DFT results

gas-phase DEA reaction CClBr2I + e⁻ → CClBrI⁻ + Br by ωB97M-V//ωB97X-D3(BJ) (remark: not checked against measurements) -> thermochemical threshold energy at 0 K -0.05 eV
the gas-phase dissociative ionization e⁻ + In(dmp) → In + dmp⁺ (rearranged) + 2 e⁻, dmp: 3-dimethylaminopropyl by B2GP-PLYP-D3(BJ)//ωB97X-D3(BJ) (remark: not checked against measurements) -> thermochemical threshold energy at 0 K 7.44 eV
gas-phase dissociative ionization e⁻ + GaMe2Br → GaMeBr⁺ + CH3 + 2 e⁻ by PBE0-D3(BJ)//ωB97X-D3(BJ) (remark: not checked against measurements) -> thermochemical threshold energy at 0 K 9.94 eV
the gas-phase dissociative ionization e⁻ + c-C5F8 → C5F7 (SMILES F[C]1C(F)=C(F)C(F)(F)C1(F)F) + F⁺ + 2 e⁻, parent molecule: octafluorocyclopentene by PBE0-D3(BJ)//ωB97X-D3(BJ) -> thermochemical threshold energy at 0 K 21.75 eV
dipolar dissociation (DD) channel e⁻ + PHF → F⁻ + [PH]⁺ + e⁻ (gas phase) by ωB97M-V//ωB97X-D3(BJ) (remark: not checked against measurements) -> thermochemical threshold energy at 0 K 11.40 eV
dipolar dissociation (DD) channel e⁻ + MoClI → I⁻ + [MoCl]⁺ + e⁻ (gas phase) by r²SCAN-D4//ωB97X-D3(BJ) (remark: not checked against measurements) -> thermochemical threshold energy at 0 K 7.98 eV
gas-phase ion-pair formation e⁻ + PMe2(iPr) → PMe(iPr)⁺ + CH3⁻ + e⁻ by PBE0-D3(BJ)//ωB97X-D3(BJ) (remark: not checked against measurements) -> thermochemical threshold energy at 0 K 10.43 eV
the gas-phase dissociative electron attachment e⁻ + RuCl3Br → RuCl2Br⁻ + Cl by B2GP-PLYP-D3(BJ)//ωB97X-D3(BJ) (remark: not checked against measurements; a ground state's spin is unsure) -> thermochemical threshold energy at 0 K -0.98 eV
gas-phase dissociative electron attachment e⁻ + AsCl2(NEtMe) → AsCl2⁻ + NEtMe by r²SCAN-D4//ωB97X-D3(BJ) (remark: not checked against measurements; a ground state's spin is unsure) -> thermochemical threshold energy at 0 K 0.71 eV
gas-phase dissociative ionization e⁻ + InHMeCl → InHMe⁺ + Cl + 2 e⁻ by ωB97M-V//ωB97X-D3(BJ) (remark: not checked against measurements) -> thermochemical threshold energy at 0 K 10.51 eV
F atom loss on electron ionization of gaseous C6F14 leaving a rearranged CF3CF2CFCF2CF2CF3⁺ cation and 2 free electrons, parent molecule: perfluorohexane by B2GP-PLYP-D3(BJ)//ωB97X-D3(BJ) (remark: this method's mean absolute error is over its lab check's limit) -> thermochemical threshold energy at 0 K 14.07 eV
gas-phase ion-pair formation e⁻ + ZrCp(OH)3 → Zr(OH)3⁺ + Cp⁻ + e⁻ by B2GP-PLYP-D3(BJ)//ωB97X-D3(BJ) (remark: not checked against measurements) -> thermochemical threshold energy at 0 K 8.58 eV
gas-phase dissociative ionization e⁻ + HfF4(SMe2) → HfF4 + Me2S⁺ + 2 e⁻ by ωB97M-V//ωB97X-D3(BJ) (remark: not checked against measurements) -> thermochemical threshold energy at 0 K 9.34 eV
gas-phase dissociative electron attachment e⁻ + BMe2(O2CH) → BMe(O2CH)⁻ + CH3 by PBE0-D3(BJ)//ωB97X-D3(BJ) (remark: not checked against measurements) -> thermochemical threshold energy at 0 K 2.85 eV
gas-phase dissociative electron attachment e⁻ + MgCl(NHtBu) → MgCl + NHtBu⁻ by B2GP-PLYP-D3(BJ)//ωB97X-D3(BJ) (remark: not checked against measurements) -> thermochemical threshold energy at 0 K 2.55 eV
Au⁻ production from gas-phase AuH by electron attachment with H atom loss by r²SCAN-D4//ωB97X-D3(BJ) (remark: not checked against measurements) -> thermochemical threshold energy at 0 K 0.96 eV